DFT results

r2SCAN predicts that KCr$_5$Se$_8$ (space group C2/m, no. 12) has a hole effective mass at 15° from [10$\bar{1}$] of 0.57 m₀, a hole effective mass along [010] of 2.0 m₀ and a hole effective mass at 25° from [101] of 8.6 m₀. r2SCAN+rVV10 predicts that B5H11 (space group P21/c) has a m$_h$* (2° from a) of 2.2 m₀, a hole effective mass along [010] of 3.2 m₀ and a hole effective mass at 2 degrees from the direction perpendicular to the ab plane of 8.7 m₀.